First-principles data

Crystal	Symmetry	System	Theory	Remark	Result	measured
CuZnAlSe$_3$	Cm	-	AM05	-	ΔE$_f$ -0.54 eV/atom	-
inverse spinel magnesium orthotitanate	Imma	+3% (010) biaxial strain	MACE-MPA-0 (machine-learned potential)	-	strain energy per atom 18.11 meV/atom; average in-plane stress (σ$_{xx}$ + σ$_{yy}$)/2 (tensile > 0) 8.412 GPa	-
Pt$_5$CuSi	P4/mmm	-	PET-OMat-S (machine-learned potential)	without LO-TO splitting	highest Γ-point phonon frequency 360 cm⁻¹	-
C$_{10}$H$_6$N$_2$O$_4$	P$\bar{1}$	pressure: 3 GPa	HSE06+D3(BJ)	-	calculated electronic band gap 2.77 eV	-
Sc$_2$InS	R3m	+1.12% shear, axes [0001] and [1$\bar{1}$00]	MACE-MPA-0 (machine-learned potential)	-	strain energy per atom 0.380 meV/atom; shear stress σ$_s$ 0.515 GPa	-
VNbMoRu$_3$	P4mm	-	r²SCAN	-	volume 14.7 Å³/atom	-
LaIr$_2$Zn$_2$	I4/mmm	+3.6% shear, axes [100] and [001]	PBEsol+SOC	-	mean density of states in a window of roughly ±0.2 eV centred on E$_F$ 0.505 states/eV per atom	-
Cs2RhCl5	P4/mmm	-	SevenNet-0 (machine-learned potential)	-	Hill-averaged shear modulus G$_H$ 5.56 GPa; VRH Young's modulus 14.37 GPa; second-order elastic constant C$_{11}$ 16.48 GPa; second-order elastic constant C$_{12}$ 3.11 GPa; second-order elastic constant C$_{13}$ 7.83 GPa; second-order elastic constant C$_{33}$ 49.99 GPa	-
CaSnSb2	I-42d	-	GGA-PBEsol	-	ΔE$_f$ -0.27 eV/atom	-
ordered Sr$_2$Zn$_{0.5}$Cd$_{0.5}$Si$_2$OS$_6$	P$\bar{4}$	under uniaxial strain of +3% in the [100] direction, other dimensions fixed	r²SCAN	doubtful	directionally averaged hole effective mass (harmonic mean) 1.949 mₑ	-
IrNi2Si4	R-3m	-	r²SCAN	-	bulk modulus 177 GPa	-
CaSbS$_2$F	P4/nmm	-	r2SCAN+D3(BJ)	-	volume 20.1 Å³/atom	-
strontium tungstate	I4$_1$/amd	-	HSE	-	density ρ 5.420 g cm⁻³; mean nearest-neighbor separation 1.905 Å; unit-cell parameter a 7.718 Å; c-axis lattice parameter 6.901 Å; mean Sr-site bond distance (CN = 8) 2.640 Å	SrWO4 (scheelite, I41/a): density = 6.354 g/cm³
CaCdOS	P63mc	on the lattice of CaZnOS	DFT-LDA	-	calculated minimum direct band gap 1.888 eV	-
CaCuZn$_2$Se$_4$	I$\bar{4}$2m	uniaxial strain ∥ [110]: +1.2%	PET-MAD-S 1.6 (machine-learned potential)	-	volume 25.0 Å³/atom	-
CoPdNi	Imm2	-	GGA-PBEsol	-	net magnetic moment μ 0.93 μB per atom	-